Computed values

Within GGA-PBE, SnSi$_2$ (space group I-4m2) is found to have an elastic tensor component C$_{33}$ of 107.8 GPa, an elastic tensor component C$_{44}$ of 52.64 GPa, a VRH Poisson's ratio of 0.221, an empirical-model Hv of 6.601 GPa, a longitudinal acoustic velocity (polycrystalline average) of 5.650 km/s and a v$_t$ (polycrystal) of 3.381 km/s.
Within GGA-PBEsol, calcium manganite (CaMnO$_3$) (space group R-3) is found to have a net spin moment of 0.0 μB/atom.
Within GGA-PBEsol, yttrium orthoaluminate (YAlO$_3$) (space group Imma) is found to have a theoretical lowest direct band-gap energy E$_{dir}$ of 4.340 eV.
AgCuSnSe$_3$ (space group Cm) (uniaxially strained by -0.75% along [100]) was studied in PBE+D3, where its cell volume per atom equals 25 Å^3/atom.
In experiments on AgInSe2 (I-42d), the formation enthalpy is -241.8 kJ/mol, or -0.6265 eV/atom. AgInSe2 (space group P4/mmm) was studied in GGA-PBE, where its formation energy from the elements equals -0.3 eV atom⁻¹.
Within GGA-PBE, Ni$_4$SeTe$_3$ (space group P-6m2) (remark: doubtful: the average over energy may be far from the value at the Fermi level itself, and can even change the other way) is found to have a density of states within about 0.4 eV of the Fermi energy of 0.683 states/eV per atom.
Within PW91, Pb$_2$FeAsO$_6$ (space group Fm-3m) (at 5 gigapascals) is found to have a highest spin moment of any atom of 3.891 μB.
ZrTi$_7$Si$_8$ (space group Amm2) ((100)-plane biaxial strain: -2.4%, cell clamped out of plane) was studied in GGA-PBEsol, where its density of states within about 0.4 eV of the Fermi energy equals 0.567 states/eV per atom and its average of the two in-plane principal stresses (tension taken as positive) equals -7.978 GPa.
Li$_2$SrSnS$_4$ (space group I-42m) (+2.4% [100] uniaxial strain, lateral dimensions fixed) was studied in GGA-PBEsol, where its harmonic average of the effective mass of holes over crystal directions equals 0.775 m0, its elastic strain energy equals 3.138 meV per atom and its uniaxial stress (+ tensile, − compressive) equals 1.881 GPa.
K$_2$Hg$_3$Te$_4$ (space group P-43m) (at 1 gigapascals) was studied in GGA-PBEsol (remark: doubtful), where its cell volume per atom equals 37 Å^3/atom.
Ca$_4$PBiO (space group I4mm) was studied in MACE-MPA-0 (machine-learned potential) (remark: without LO-TO splitting), where its maximum zone-center phonon frequency (no LO-TO splitting) equals 358 cm-1.
In the lab, unstrained AlN (P63mc) shows an electronic permittivity of 4.6. Within GGA-PBE, wurtzite aluminum nitride (ε$_{biax}$ = -0.8% in the (10-10) plane) is found to have a minimum optical phonon frequency ω$_{min}$ at the Γ point (imaginary modes negative) of 235.4 cm-1 and an average high-frequency dielectric constant of 4.540.